Crystal & Symmetry & System & Method & Remark & Result \\
\hline
vacuum-separated HfO$_2$ (010) slab containing 6 cation layers and constructed from the monoclinic structure (space group P21/c) & - & 1×2 cell, bare & one-shot HSE06 on r²SCAN+rVV10 orbitals and geometries & not checked against measurements; the k-mesh can miss a band edge & two-surface average ionization energy (IE) 9.11 eV; EA (average of both surfaces) 3.48 eV; computed E$_{gap}$ (counting any surface states) 5.64 eV \\
zinc-blende boron nitride & - & Ti interstitial & DD-RSH-CAM & a lower state may be missing; not converged with the cell's size; less sure for a partly filled d or f shell; this method missed its lab check & trap level E$_t$ − E$_v$ (+/0) 3.72 eV; trap depth E$_c$ − E$_t$ (+/0) 2.82 eV; trap level E$_t$ − E$_v$ (0/-) 5.78 eV; trap depth E$_c$ − E$_t$ (0/-) 0.77 eV \\
Al(111)/w-Al$_{0.67}$Sc$_{0.33}$N(0001)/Al(111) capacitor in short circuit & - & 8 cation planes thick, ordered alloy with zigzag chains of the rarer cation, fcc Al strained to fit the film, abrupt single-domain model, with 1 N removed and 1 O added for each outermost cation at its top interface, polarized toward the top interface & PBEsol on r²SCAN+rVV10 geometries & not checked against measurements; an electrode reconstructed; an electrode reconstructed in the reference capacitor; includes any change in the interface's reconstruction & energy change from the stoichiometric interface (relative to N2 and O2 at 0 K, uncorrected) -2.14 eV per N replaced \\
elementary step cyclo[C(C(CH$_2$)(CH$_3$))CHCHC(CH$_3$)CHCH]* -> cyclo[C(C(CH)(CH$_3$))CHCHC(CH$_3$)CHCH]* + H* on the Ru(10$\bar{1}$1) surface & - & - & optB88-vdW//rev-vdW-DF2 & the same calculation in rev-vdW-DF2 missed its lab check & activation barrier relative to the adsorbed reactant 0.47 eV; apparent activation barrier, referenced to the gas-phase reactant -3.46 eV \\
InGaZnO$_4$ (amorphous, quench rate = 270 K/ps) & - & Ga atom (bonded to 4 O; 2.62 Å from the defect) at interstitial H (charge +1; as a hydroxyl; nearest metals Zn at 2.3 Å, In at 2.6 Å, Ga at 2.6 Å, Zn at 2.7 Å and In at 3.0 Å) & LAK on r²SCAN geometries & such values missed their lab check; a learned potential made the glass & nuclear quadrupole coupling constant C_Q of ⁷¹Ga 19.5 MHz \\
HF$_2$⁻-induced Ge–Ge cleavage of GeHF$_2$-GeH$_3$ in water (cluster model for Ge) & - & 3 further explicit waters, etchant at 1 mol/L, associative path & r²SCAN-D4/SMD//B3LYP-D4 & this method missed its lab check; no saddle was found, so a constrained structure stands in for it & G(TS1) − G(separated reactants) for Ge–F bond formation with H transfer at 25 °C 25.3 kJ/mol \\
α-germanium & - & N substitutional, in its lowest form at each charge & DFT (r2SCAN) & - & relaxation volume for q = +1, E$_F$ at the VBM -23.5 Å³; relaxation volume for q = +1, E$_F$ at the CBM -16.0 Å³; dE_f/dε_∥ ((001) biaxial strain, tension positive, charge state +1, E$_F$ = E$_{VBM}$) 137 meV/%; slope of defect formation energy vs. tensile strain, uniaxial stress along [110], charge +1, Fermi level at the valence band edge 67 meV/% \\
aluminium & Fm$\bar{3}$m & one hydrogen atom captured by a single vacancy, H next to 3 Al, including the vacancy's formation, H taken from H2 gas & DFT (r2SCAN) & not checked against measurements & E$_{sol}$ (no ZPE) 1.17 eV; dissolution energy including zero-point vibrational energy 1.20 eV \\
6-cation-layer α-Al$_2$O$_3$(11$\bar{2}$0) slab (corundum, R$\bar{3}$c) in vacuum & - & indexed on a 4.8 × 4.8 × 13.0 Å cell, with 4 H2O taken up on each face per 36 Å² cell & r²SCAN+rVV10 & not checked against measurements; some molecules are loosely bound and turn easily; sensitive to the arrangement of H; the k-mesh can miss a band edge & ionization potential (IP) at the face with the higher vacuum level 6.54 eV; lower of the two faces' vacuum levels minus the valence band edge energy 6.01 eV; electron affinity χ on the side with the higher vacuum level 1.27 eV; electron affinity E$_{ea}$ of the termination with the lower vacuum energy 0.75 eV; computed E$_{gap}$ (counting any surface states) 5.27 eV \\
e + Ni(CO)(N$_2$) → N$_2$ + Ni(CO)+ + 2e (dissociative ionization, gas phase) & - & - & r²SCAN-D4//ωB97X-D3(BJ) & not checked against measurements & thermochemical threshold at 0 K 9.51 eV \\
Ru(0001)/a-SiO$_2$/Ru(0001) stack with 1.1 extra O atoms per nm² & - & Si atom (bonded to 4 O at 1.62 to 1.67 Å; 5.0 Å into the amorphous SiO2 from the electrode's outer plane) in a stack & PBEsol ΔSCF on r²SCAN geometries & atoms' shifts narrowly missed their lab check; one small model of the interface; the oxide's binding energies are probably too high & Si 2p core-electron binding energy (CEBE) from the Fermi level, with one-line calibration to experiment 103.13 eV \\
HN(CH$_3$)$_2$(ads) on CoSi$_2$(110) with Co/Si termination & - & - & detailed balance with unit sticking on optB88-vdW//rev-vdW-DF2 & the same calculation in rev-vdW-DF2 missed its lab check on binding energies & log₁₀ of the desorption rate coefficient in s⁻¹ at 200 °C 4.5; log₁₀ of the desorption rate coefficient in s⁻¹ at 300 °C 6.6; log₁₀ of the desorption rate coefficient in s⁻¹ at 400 °C 8.1 \\
Si at the Σ3 (112)[1-10] symmetric tilt grain boundary in fcc Rh & - & one solute atom per 0.71 nm² & RPBE & only its sign in r2SCAN was checked against measurements & solute-induced change in the work of separation per solute atom in the Rice-Wang model, lowest-energy site on either fracture surface (negative = embrittling) -0.33 eV \\
aqueous Si-N bond scission in Si(NHSiH$_3$)(OH)$_2$-NHSiH$_3$ (a cluster representing silicon nitride) by HF in the presence of H$_3$O⁺ & - & 3 further explicit waters, etchant at 1 mol/L, its parts already together, associative path & ωB97M-V/C-PCM//B3LYP-D4 & this method missed its lab check; no saddle was found, so a constrained structure stands in for it & G$_{rel}$ of the 3rd TS (Si-N bond-breaking step, T = 25 °C, zero at isolated reactants) -19.4 kJ/mol \\
monoclinic P21/c Hf$_{0.5}$Zr$_{0.5}$O$_2$ with 3.12% cation-site Mg doping and 1.56% of O sites vacant for charge compensation & - & clamped to the polar phase's (001) plane at -3% biaxial strain, in its own lowest orientation, one quasi-random Zr16Hf15MgO63 cell & r²SCAN+rVV10 & - & Born effective charge Z* of Mg (average) 2.26 e; Born effective charge Z* of Hf (average) 5.16 e; Born effective charge Z* of Zr (average) 5.25 e; Born effective charge Z* of O (average) -2.60 e \\
gaseous CH3Br & - & - & PBE0-D3(BJ) & - & C-L bond length (L bound through H) 1.085 Å; C-L bond length (L bound through Br) 1.932 Å; q(C) of the central atom, IAO -0.57 e; Bader partial charge on the C centre 0.00 e \\